SnSi₂Ge₃C₆ in Cm by GGA-PBEsol => ΔE_mix vs. Cm SnSi₅C₆ and Cm SnGe₅C₆ 7.981 meV per atom